{"compound": "otherwise clean Si(001)-2×1 with one C atom in the nearest like top site not bonded to the site", "system": "reaction SiH3* → SiH2* + H* (decomposition of an adsorbed fragment; the group's H moves to a surface Si atom that is three or more bonds from its site, and its Si atom bonds to a surface Si atom that is bonded to its site) at the two atoms of one dimer (Si-SiH3 and Si-H), surface cell area 2.36 nm²", "method": "HSE06-D3(BJ)//r²SCAN+rVV10", "remark": "r2SCAN+rVV10 missed its lab check on barriers; a bare dimer is flat rather than buckled in some state; a lower path may exist; a spin crossing wasn't calculated; a structure isn't fully relaxed; its electronic state is in doubt", "reaction barrier [eV]": 1.12}
{"compound": "H/Si(111) surface, H-covered everywhere but the reaction site", "system": "reaction I* + H* → HI(g) (recombinative desorption) at two neighbouring top atoms (Si-I and Si-H), surface cell area 1.15 nm²", "method": "r²SCAN+rVV10", "remark": "this method missed its lab check on barriers; no saddle was found", "reaction barrier [eV]": 3.32}
{"compound": "2×2 Al adatom structure of clean AlN(000-1)", "system": "reaction SiH4(g) → SiH3* + H* (dissociative adsorption; SiH3 goes to the Al adatom and H to the N rest atom) at an adatom and the nearest rest atom (bare Al and bare N), surface cell area 1.00 nm²", "method": "RPBE//r²SCAN+rVV10", "remark": "r2SCAN+rVV10 missed its lab check on barriers; a lower path may exist", "forward reaction barrier from the adsorbed state [eV]": 0.15, "E_TS relative to separated reactants [eV]": -0.02, "backward reaction barrier [eV]": 2.30}
{"compound": "amorphous HfO2", "system": "reaction Hf-O + NH3 → Hf-NH2 + H-O of one molecule with one Hf-O bond, at one 2.2 Å bond picked as typical, with the attacked Hf bonded to 6 O, and the leaving O to 4 Hf at angles of 99°, 102° and 105° to the bond", "method": "PBE0-D3(BJ) on r²SCAN+rVV10 geometries", "remark": "barely checked against measurements; a learned potential made the glass; other bonds change too; probably about 0.2 eV too low, to judge by coupled cluster on molecules; the search is unsure in glasses with a metal; includes the molecule's move from another atom, where it may react more easily; the attacked bond doesn't fully break", "energy barrier relative to the most stable pre-reaction complex at the bond [eV]": 3.24}
{"compound": "α-cristobalite SiO2(101) surface with a single-silanol density of 4.9 nm⁻²", "system": "reaction O-SiH(NMe2)2* + H → O-SiH(NMe2)(NMeCH2)* + H2 (hydrogen abstraction by a radical; following O-H* + SiH(NMe2)3 → O-SiH(NMe2)2* + HNMe2; the grafted Si is bonded to one O of the surface), surface cell area 1.63 nm²", "method": "r²SCAN+rVV10", "remark": "not checked against measurements", "forward reaction barrier from the adsorbed state [eV]": 0.06, "E_TS relative to separated reactants [eV]": 0.01, "E_a,rev (from adsorbed products) [eV]": 0.50, "energetic span of the reaction path, desorption included (largest rise from any state to a later one) [eV]": 0.06}
{"compound": "a-Al2O3 slab with 7.2 surface OH per nm²", "system": "reaction HfCpCl3 → Hf(C5H5)Cl2* + Cl* (with one of the surface's OH pulled off it and onto the Hf in the product's settled form; HfCpCl3 = trichloro(cyclopentadienyl)hafnium), 1.11 nm² surface unit cell", "method": "r²SCAN+rVV10", "remark": "this method missed its lab check on barriers; includes a surface proton's move; one patch of a glass that a learned potential made; other bonds change too; the saddle may be that of another motion; the slab has a lower form", "transition-state energy relative to the adsorbed state [eV]": 0.90}
{"compound": "a-Si3N4 with 4.3 NH2/nm² and 4.3 NH/nm²", "system": "reaction N-H* + HfCpCl3 → N-HfCl3* + CpH (HfCpCl3 = trichloro(cyclopentadienyl)hafnium), 1.16 nm² surface unit cell", "method": "ωB97M-V//r²SCAN+rVV10", "remark": "r2SCAN+rVV10 missed its lab check on barriers; its edge-sharing tetrahedra may be unusually reactive; one patch of a glass that a learned potential made; the slab has a lower form", "transition-state energy relative to the adsorbed state [eV]": 2.08, "E_TS relative to the separated reactants [eV]": 0.43}
{"compound": "amorphous InGaZnO4 with an areal OH density of 6.9 groups/nm²", "system": "reaction O-SiH2(NHtBu)* + H2O → O-SiH2(OH)* + tBuNH2 (co-reactant's ligand exchange; following O-H* + SiH2(NHtBu)2 → O-SiH2(NHtBu)* + tBuNH2; the grafted Si is bonded to one O of the surface), surface cell area 1.16 nm²", "method": "HSE06-D3(BJ)//r²SCAN+rVV10", "remark": "r2SCAN+rVV10 missed its lab check on barriers; one patch of a glass that a learned potential made", "forward reaction barrier from the adsorbed state [eV]": 0.53, "E_TS relative to separated reactants [eV]": -0.10, "E_a,rev (from adsorbed products) [eV]": 0.74, "energetic span of the reaction path, desorption included (largest rise from any state to a later one) [eV]": 0.60}